r2SCAN predicts that La2Rh4ZnP3 (P-4m2) has a mean La Bader volume of 19.6 Å^3, a mean Rh Bader volume of 17.6 Å^3, a mean Zn Bader volume of 12.3 Å^3 and a mean P Bader volume of 16.3 Å^3.
r2SCAN predicts that Ir₂Si₂U (P4/nmm, no. 129) has a mean U Bader volume of 19.3 Å^3, a mean Ir Bader volume of 22.0 Å^3 and a mean Si Bader volume of 10.2 Å^3.